Calculated properties

r2SCAN gives O replacing S in SSe2TeZn4 (space group R3m, no. 160) (substitution level 1/4) an a-axis lattice constant of 4.012 angstrom, a unit-cell parameter c of 39.16 angstrom, a mean dopant-site bond length (CN = 4) of 2.120 angstrom and a volume change per atom of -2.519 %.
r2SCAN gives a neutral Mo-site vacancy (next to 3 Se and 3 Te) in a sheet of Mo2Se4Te2Zr (27-atom simulation cell) (remark: doubtful) a workfunction of 5.0 eV.
WC gives the (110) surface of Ga2GeTe (space group I-42d) (8.4 Å film) an IP of 4.6 eV.
vdW-DF predicts that Cu2SSe3V (space group Cm, no. 8) (remark: doubtful: it includes the strain energy of another functional's geometry) has an energy of mixing ΔE_mix (reference states: Cu2VS4 and Cu2VSe4, both in space group P-42m) of -1.870 meV/atom.
LDA predicts that the (0001) MoRu2 surface (space group P63/mmc, no. 194) (t_film = 13.0 Å) has a workfunction of 5.0 eV.
r2SCAN predicts that Sb substituting for Ge in Ta6AlGe (space group Pm-3) (1 in 4) has a substitution energy of 0.1 eV.
HSE06 gives the (11-20) O6OsRuSr surface (space group P312, no. 149) (t_film = 5.3 Å) a net magnetization of 0.0 μ_B/atom.
r2SCAN gives neutral Ag on the Cr site in AgCl6CrRb2 (space group Fm-3m, no. 225) (40 atoms per supercell, pure elements as reference) (remark: doubtful) a defect formation enthalpy ΔHf of 4.0 eV.
PBEsol gives the (100) CoIr3Ru surface (space group C2/m, no. 12) (t_film = 9.7 Å) a workfunction of 5.1 eV.
PBEsol gives CoFe4 (space group Fmmm, no. 69) (remark: doubtful: two programs disagree under PBEsol) a density of states within about 0.2 eV of the Fermi energy of 0.985 states/eV per atom.
SevenNet-0 (machine-learned potential) gives Ti replacing Hf in B6CrHf2 (space group P-31m, no. 162) (substitution level 1/6) a substitution energy of -0.2 eV.
MGGAC predicts that the (010) Au3In2Sb surface (space group Cmcm, no. 63) (t_film = 11.1 Å) (remark: doubtful) has a density of states within about 0.2 eV of the Fermi energy of 0.443 states/eV per atom.